We ran PET-MAD-S 1.6 (machine-learned potential) on Br2I4NbRb2 in C2/m, No. 12 (remark: without LO-TO splitting) and found that its highest Γ-point phonon frequency is 239 cm-1. When AgGaS4Zn2 in I-42m, No. 121 is calculated with GGA-PBEsol (remark: without LO-TO splitting), the highest Γ-point phonon frequency is 358 cm-1. We ran PET-OMat-S (machine-learned potential) on Ge3Ti2Zn in Amm2, No. 38 (remark: without LO-TO splitting) and found that its highest Γ-point phonon frequency is 290 cm-1. When CuRu3Ta2Ti2 in R3m, No. 160 is calculated with GGA-PBEsol (remark: without LO-TO splitting), the highest Γ-point phonon frequency is 245 cm-1. When Cd5SSe4 in I-4, No. 82 is calculated with GGA-PBEsol (remark: without LO-TO splitting), the highest Γ-point phonon frequency is 265 cm-1. We ran GGA-PBEsol on PdAu2In in I-4m2 (remark: without LO-TO splitting) and found that its highest Γ-point phonon frequency is 159 cm-1. When Ni4Sc5Zn in P4/mmm, No. 123 is calculated with GGA-PBEsol (remark: without LO-TO splitting), the highest Γ-point phonon frequency is 295 cm-1. When AlC2GaTa4 in P-6m2, No. 187 is calculated with GGA-PBEsol (remark: without LO-TO splitting), the highest Γ-point phonon frequency is 684 cm-1. When Ag3Al5 in Cm, No. 8 is calculated with GGA-PBEsol (remark: without LO-TO splitting), the highest Γ-point phonon frequency is 341 cm-1. We ran MACE-MPA-0 (machine-learned potential) on Ac2Cu2O5 in C2/m (remark: without LO-TO splitting) and found that its highest Γ-point phonon frequency is 543 cm-1. When In2Au2Sn in P-3m1 is calculated with GGA-PBEsol (remark: without LO-TO splitting), the highest Γ-point phonon frequency is 134 cm-1. We ran GGA-PBEsol on Co3GeHf2 in P63/mmc, No. 194 (remark: without LO-TO splitting) and found that its highest Γ-point phonon frequency is 333 cm-1.